DFT results

Crystal & Space group & Theory & Formation energy [eV per atom] \\
\hline
ZnSbAs & P41212 & r2SCAN meta-GGA & -0.13 \\
Cs2ZnSnTe4 & Cc & r²SCAN+rVV10 & -0.80 \\
MgGeAs2 & P-4m2 & r2SCAN meta-GGA & -0.30 \\
ZnSnTe2 & R3m & HSE06 hybrid DFT & -0.38 \\
MnRuSn & P21/m & r2SCAN meta-GGA & -0.12 \\
ScSbS3 & Pnma & r²SCANh & -1.27 \\
Dy3Cu3Sb4 & I-43d & r2SCAN meta-GGA & -0.84 \\
Sc3GaB & Pm-3m & DFT (PBEsol) & -0.36 \\
In4Ge4Si4AsP3 & P21 & r²SCAN+rVV10 & -0.15 \\
BaSrAlTaO6 & F-43m & HSE06 hybrid DFT & -3.13 \\
In2B3Se3 & P-1 & r2SCAN meta-GGA & -0.38 \\
ScVB4 & P6/mmm & r2SCAN meta-GGA & -0.89 \\
calcite-type ScBO3 & - & HSE06 hybrid DFT & -3.18 \\
Pt6AsTe3 & R3m & r2SCAN meta-GGA & -0.28 \\
RuAs2 & Cmce & rev-vdW-DF2 & -0.10 \\
CaLa2PdAu5In3 & I-4m2 & r2SCAN meta-GGA & -0.71 \\
Na2Fe4CrV5O16 & C2221 & r²SCAN+U & -2.17 \\
TlAg2Ga3Al4Se12 & P21 & r2SCAN meta-GGA & -0.79 \\
Sr10(AsO4)6(O2) & P-3 & r2SCAN meta-GGA & -2.50 \\
Ti3BN & Cmcm & r2SCAN meta-GGA & -1.17 \\
CsK2Ag3P2 & R-3m & r²SCAN+rVV10 & -0.42 \\
MgTi2WN4 & P63/mmc & r2SCAN meta-GGA & -1.27 \\
Zr2MoN2 & I4/mmm & DFT (PBEsol) & -1.53 \\
In3O & I4/mmm & r2SCAN meta-GGA & -0.75 \\
Pb2FeOsO6 & Imma & HSE06 hybrid DFT & -1.09 \\
Ag3SeS2 & I-4m2 & r2SCAN meta-GGA & 0.11 \\
K2HfTe2Cl & P-3m1 & r²SCAN+rVV10 & -1.45 \\
ZrNbN2 & I41/amd & r2SCAN meta-GGA & -1.52 \\
ScTiH4 & P4/mmm & r2SCAN meta-GGA & -0.65 \\
MgZr2H6 & P-3m1 & r2SCAN meta-GGA & -0.51 \\
NaInAs2 & P-421m & r²SCAN+rVV10 & -0.35 \\
Li4CoCuN2 & P6/mmm & r²SCAN+rVV10 & -0.35 \\